Computed values

monoclinic MgCdSnSe2S (Cm) / PBEsol / bulk modulus K 66 GPa